First-principles data

| formula | system | theory | remark | result |
|---|---|---|---|---|
| a-InGaZnO₄ (cooling rate 270 K/ps) | Zn atom (neighbours O at 1.87, 1.98, 2.04 and 2.31 Å; nearest metal Zn at 2.77 Å; 2.53 Å from the defect) at interstitial H (charge +1; as a hydroxyl; nearest metals Ga at 2.3 Å, Zn at 2.5 Å, Zn at 2.6 Å, Ga at 2.6 Å and Zn at 2.8 Å) | r²SCAN | such values missed their lab check; a learned potential made the glass; includes a lasting rearrangement of the glass | ⁶⁷Zn quadrupole coupling C_Q (eQV_zz/h) 32.0 MHz; electric field gradient asymmetry parameter 0.84 |
| amorphous In-Ga-Zn oxide (In:Ga:Zn = 1:1:4) | Zn atom (bonded to 4 O at 1.94 to 2.01 Å), defect-free, quenched sample 2 | r²SCAN | such values missed their lab check; a learned potential made the glass; the sign means little, as η is near 1 | ⁶⁷Zn quadrupole coupling C_Q (eQV_zz/h) 14.4 MHz; electric field gradient asymmetry parameter 0.97 |
| In-Ga-Zn oxide (amorphous, 4:2:3 metal atomic ratio) | Zn atom (bonded to 4 O at 1.89 to 2.04 Å), sample 1, generated by quenching, no defect introduced | HSE06 on r²SCAN geometries | such values missed their lab check; a learned potential made the glass | ⁶⁷Zn quadrupole coupling C_Q (eQV_zz/h) 19.7 MHz |
| amorphous In-Ga-Zn oxide (In:Ga:Zn = 2:1:3) | Zn atom (bonded to 4 O at 1.93 to 2.05 Å), defect-free, quenched sample 2 | r²SCAN | such values missed their lab check; a learned potential made the glass | ⁶⁷Zn quadrupole coupling C_Q (eQV_zz/h) 9.4 MHz; electric field gradient asymmetry parameter 0.76 |
| amorphous Ga-Zn oxide (Ga:Zn = 1:5) | Zn atom (bonded to 3 O; 3.89 Å from the defect) at an O vacancy holding one H (charge +1; as H on metal; the missing O was bonded to 4 Zn; nearest metals Zn at 1.7 Å, Zn at 2.1 Å, Zn at 2.8 Å, Zn at 3.2 Å and Zn at 3.6 Å) | r²SCAN | such values missed their lab check; a learned potential made the glass; includes a lasting rearrangement of the glass | ⁶⁷Zn quadrupole coupling C_Q (eQV_zz/h) 51.0 MHz; electric field gradient asymmetry parameter 0.28 |
| amorphous In-Zn oxide (In:Zn = 1:3) | Zn atom (bonded to 5 O at 1.92 to 2.17 Å), defect-free, quenched sample 3 | r²SCAN | such values missed their lab check; a learned potential made the glass | ⁶⁷Zn quadrupole coupling C_Q (eQV_zz/h) -10.8 MHz; electric field gradient asymmetry parameter 0.59 |
| In-Ga-Zn oxide (amorphous, 3:1:2 metal atomic ratio) | Zn atom (bonded to 4 O; 3.15 Å from the defect) at interstitial H (charge -1; as a hydroxyl; nearest metals Zn at 2.4 Å, Zn at 2.4 Å, Zn at 2.6 Å, In at 2.6 Å and In at 2.7 Å) | HSE06 on r²SCAN geometries | such values missed their lab check; a learned potential made the glass; it may ionize in a larger cell; metals trap two of the electrons, and in HSE06 such forms are almost never as stable as charge +1 | ⁶⁷Zn quadrupole coupling C_Q (eQV_zz/h) 8.8 MHz |
| In-Ga-Zn oxide (amorphous, 5:1:6 metal atomic ratio) | Zn atom (bonded to 5 O; 3.90 Å from the defect) at an O vacancy holding one H (charge -1; as H on metal; the missing O was bonded to 1 In, 1 Ga and 1 Zn; nearest metals Ga at 1.6 Å, In at 2.2 Å, Zn at 2.9 Å, In at 3.3 Å and In at 3.5 Å) | HSE06 on r²SCAN geometries | such values missed their lab check; a learned potential made the glass; it may ionize in a larger cell; metals trap two of the electrons, and in HSE06 such forms are almost never as stable as charge +1 | ⁶⁷Zn quadrupole coupling C_Q (eQV_zz/h) -13.2 MHz |
| amorphous In-Ga-Zn oxide (In:Ga:Zn = 1:1:2) | Zn atom (bonded to 4 O; 3.83 Å from the defect) at interstitial H (charge -1; as H on metal; nearest metals Ga at 1.6 Å, Ga at 2.4 Å, In at 2.4 Å, Zn at 2.5 Å and Zn at 3.2 Å) | LAK on r²SCAN geometries | such values missed their lab check; a learned potential made the glass; usually not the lowest form at this charge | ⁶⁷Zn quadrupole coupling C_Q (eQV_zz/h) 28.4 MHz |
| In-Ga-Zn oxide (amorphous, 1:3:6 metal atomic ratio) | Zn atom (bonded to 4 O at 1.90 to 2.04 Å) (the lower in coupling of 2 such), sample 1, generated by quenching, no defect introduced | r²SCAN | such values missed their lab check; a learned potential made the glass | ⁶⁷Zn quadrupole coupling C_Q (eQV_zz/h) 23.8 MHz; electric field gradient asymmetry parameter 0.64 |
| amorphous ternary oxide containing indium and zinc in a mole ratio of 1 to 1 | Zn atom (bonded to 5 O at 1.95 to 2.16 Å), sample 3, generated by quenching, no defect introduced | r²SCAN | such values missed their lab check; a learned potential made the glass | ⁶⁷Zn quadrupole coupling C_Q (eQV_zz/h) 12.5 MHz; electric field gradient asymmetry parameter 0.43 |
| amorphous ternary oxide containing gallium and zinc in a mole ratio of 5 to 1 | Zn atom (bonded to 5 O; to 4 O without the defect; 2.72 Å from the defect) at interstitial H (charge -1; as a hydroxyl; nearest metals Ga at 2.6 Å, Zn at 2.7 Å, Ga at 3.1 Å, Ga at 3.2 Å and Ga at 3.3 Å) | HSE06 on r²SCAN geometries | such values missed their lab check; a learned potential made the glass; metals trap two of the electrons, and in HSE06 such forms are almost never as stable as charge +1; includes a lasting rearrangement of the glass | ⁶⁷Zn quadrupole coupling C_Q (eQV_zz/h) 15.5 MHz |
| amorphous In-Ga-Zn oxide (In:Ga:Zn = 1:3:2) | Zn atom (bonded to 4 O; 3.15 Å from the defect) at interstitial H (charge +1; as a hydroxyl; nearest metals Ga at 2.3 Å, Zn at 2.7 Å, In at 2.7 Å, Ga at 2.9 Å and In at 2.9 Å) | LAK on r²SCAN geometries | such values missed their lab check; a learned potential made the glass | ⁶⁷Zn quadrupole coupling C_Q (eQV_zz/h) -20.3 MHz |
| In-Ga-Zn oxide (amorphous, 2:1:1 metal atomic ratio) | Zn atom (bonded to 4 O; 2.82 Å from the defect) at interstitial H (charge -1; as a hydroxyl; nearest metals Ga at 2.3 Å, Zn at 2.5 Å, In at 2.7 Å, In at 2.8 Å and Zn at 2.8 Å) | LAK on r²SCAN geometries | such values missed their lab check; a learned potential made the glass; it may ionize in a larger cell; metals trap two of the electrons, and in HSE06 such forms are almost never as stable as charge +1; includes a lasting rearrangement of the glass | ⁶⁷Zn quadrupole coupling C_Q (eQV_zz/h) -15.0 MHz |
| amorphous ternary oxide containing indium and zinc in a mole ratio of 1 to 5 | Zn atom (bonded to 4 O; 3.64 Å from the defect) at an O vacancy (charge +2; the missing O was bonded to 4 Zn; nearest metals Zn at 2.0 Å, Zn at 2.4 Å, Zn at 2.4 Å, Zn at 2.5 Å and Zn at 3.2 Å) | LAK on r²SCAN geometries | such values missed their lab check; a learned potential made the glass; includes a lasting rearrangement of the glass | ⁶⁷Zn quadrupole coupling C_Q (eQV_zz/h) 23.5 MHz |
| amorphous In-Ga-Zn oxide (In:Ga:Zn = 3:1:1) | Zn atom (bonded to 4 O; 2.82 Å from the defect) at interstitial H (charge +1; as a hydroxyl; nearest metals Zn at 2.5 Å, In at 2.7 Å, Zn at 2.7 Å, In at 2.8 Å and Zn at 2.8 Å) | r²SCAN | such values missed their lab check; a learned potential made the glass; the sign means little, as η is near 1 | ⁶⁷Zn quadrupole coupling C_Q (eQV_zz/h) -26.9 MHz; electric field gradient asymmetry parameter 1 |
| amorphous ternary oxide containing gallium and zinc in a mole ratio of 2 to 1 | Zn atom (bonded to 4 O; 3.00 Å from the defect) at an O vacancy (charge +2; the missing O was bonded to 3 Ga; nearest metals Ga at 2.4 Å, Ga at 2.5 Å, Ga at 2.6 Å, Ga at 2.8 Å and Zn at 3.0 Å) | r²SCAN | such values missed their lab check; a learned potential made the glass; includes a lasting rearrangement of the glass | ⁶⁷Zn quadrupole coupling C_Q (eQV_zz/h) -18.5 MHz; electric field gradient asymmetry parameter 0.30 |